compound  method  remark  result
fcc Cu(111)/tetragonal Ba2PbO4(001) stack  r2SCAN+rVV10 with HSE06 band edges  this method failed a lab check: a barrier's change between two metals on one substrate  n-type SBH -0.0802 eV; p-type SBH 2.49 eV
hexagonal WC(10-10)/tetragonal BaWO4(001) stack  r2SCAN+rVV10 with HSE06 band edges  this method failed a lab check: a barrier's change between two metals on one substrate  n-type SBH 3.40 eV; p-type SBH 2.82 eV
Ru(0001) on ZrSiO4(101) (zircon structure)  r2SCAN+rVV10 with HSE06 band edges  -  n-type SBH 2.97 eV
P63mc MoN(10-10) on Fm-3m SrO(100)  r2SCAN+rVV10 with HSE06 band edges  this method failed a lab check: a barrier's change between two metals on one substrate  n-type SBH 1.95 eV; p-type SBH 2.83 eV
NiSi2/InAs(110) metal-semiconductor junction  r2SCAN with HSE06 band edges  this method failed a lab check: a barrier's change between two contacts on one III–V crystal; this method failed a lab check: a barrier's change between two nitrides or other such compounds on Si or Ge  n-type SBH -0.355 eV; p-type SBH 0.604 eV
R-3m LiPb(11-20) on P2/c GdTaO4(001), fit 3  r2SCAN+rVV10 with HSE06 band edges  this method failed a lab check: a barrier's change between two metals on one substrate; 4f levels left out  n-type SBH 0.875 eV; p-type SBH 4.73 eV
BaSi/Ge(111) metal-semiconductor junction  r2SCAN with HSE06 band edges  -  n-type SBH 0.617 eV; p-type SBH 0.0358 eV
tetragonal NbAs(103)/rhombohedral LaAlO3(11-20) stack  r2SCAN+rVV10 with HSE06 band edges  this method failed a lab check: a barrier's change between two metals on one substrate  n-type SBH 1.70 eV; p-type SBH 3.54 eV